First-principles data

r2SCAN meta-GGA run on In₄Bi₂SeS₇ [#8] (remark: doubtful: the cell and its end members may not have kept one structure) finished: E_mix (ref. In₂BiS₄ and In₂BiSe₄, both Imma) = 1.421 meV/atom
OFR2 run on In₂BiSe₂S₂ [#74] (remark: doubtful: it includes the strain energy of another functional's geometry) finished: E_mix (ref. In₂BiS₄ and In₂BiSe₄, both Imma) = 7.237 meV/atom